Simulation summary

gas-phase reaction [Hf(OMe)4]2 → 2 Hf(OMe)4 by PBE0-D3(BJ) (remark: not checked against measurements) → enthalpy change of dissociation at 298 K 132.2 kJ mol⁻¹, reaction entropy ΔS_r (298 K, 1 bar) 184 J/(mol K)
monoclinic hafnium oxide, Fe_{Hf}, M_tot = 6 μ_B at q = +2, M_tot = 5 μ_B at q = +1 by HISS + one-dimensional multiphonon theory with HSE06 coupling (remark: the same atoms are lower as another defect; the spin is unsure; the host also self-traps holes; such values missed their lab check badly, and real capture can be far faster) → direct multiphonon-emission cross section for valence-band hole capture at room temperature, q = +1 2.9e-18 cm²
ligand-exchange pathway from NbBr5 + AlH3 to NbHBr4 + AlH2Br in the gas phase by transition-state theory with Eckart tunneling on r2SCAN-D4//ωB97X-D3(BJ) (remark: not checked against measurements; in ωB97M-V at 300 °C it's limited by collisions, so only an upper bound; overstated, as the saddle lies below the reactants) → log10(k_∞/cm³ molecule⁻¹ s⁻¹) at 100 °C -9.4, log10(k_∞/cm³ molecule⁻¹ s⁻¹) at 200 °C -9.3, log10(k_∞/cm³ molecule⁻¹ s⁻¹) at 300 °C -9.3, log10(k_∞/cm³ molecule⁻¹ s⁻¹) at 400 °C -9.3
Zn substituting for one Ti atom at a depth of 1.3 Å in Al-terminated γ-TiAl(110), orientation given in four-atom-cell notation by rev-vdW-DF2 → height of Zn relative to the top atomic plane of the clean surface -0.92 Å, off-center displacement of Zn 0.39 Å, Zn–Al NN distance 2.67 Å, Zn–Ti NN distance 2.79 Å, Bader net atomic charge Q(Zn) -0.75 e, maximum host-atom displacement Δr_max 0.12 Å
a-InGaZnO (In:Ga:Zn = 4:1:1) with one O atom replaced by N, O site, first coordination shell in the undefected structure: 3 In at 2.11, 2.11, 2.11 Å by HISS (remark: a learned potential made the glass; not checked against measurements, and a related check on crystals missed; a single hole may be bound too weakly; one site in one model; may include the glass's own relaxation) → (0/+) thermodynamic transition level below the conduction band edge 1.59 eV, (-/0) thermodynamic transition level below the conduction band edge 0.80 eV, (0/+) thermodynamic transition level above the valence band edge 1.52 eV, (-/0) thermodynamic transition level above the valence band edge 2.31 eV
fluorinated beta-Ga2O3(010), 11.6 F/nm², reaction Ga(SCH3)2* + F* + CH3SH(g) → Ga(SCH3)3* + HF(g) at a top Ga atom (originally bonded to 3 F and 2 O), A = 1.37 nm² per surface cell by r2SCAN+rVV10 (remark: not checked against measurements; a state may be metastable; the surface is metastable, as it has a lower form) → energy of reaction for ligand uptake 0.20 eV
a-InGaZnO4 (low density, 5.53 g/cc), O atom (bonded to 1 In, 1 Ga and 2 Zn; 3.26 Å from the defect) at an O vacancy holding one H (charge +1; as H on metal; the missing O was bonded to 1 In and 2 Zn; nearest metals Zn at 1.5 Å, Zn at 1.6 Å, In at 2.5 Å, Ga at 2.9 Å and Zn at 3.4 Å) by DFT-r2SCAN (remark: such values missed their lab check; a learned potential made the glass) → ¹⁷O quadrupole coupling C_Q (eQV_zz/h) -3.23 MHz, η_Q 0.86
amorphous Si3N4 with 4.3 NH2 and 4.3 NH per nm², tetraisopropoxohafnium adsorbed, 2.33 nm² cell, gas at 10 Pa by transition-state theory on ωB97M-V//r2SCAN+rVV10 (remark: not checked against measurements; one patch of a glass that a learned potential made; the slab has a lower form) → lg θ_eq for molecular adsorption at 250 °C, with no reactions considered 0.0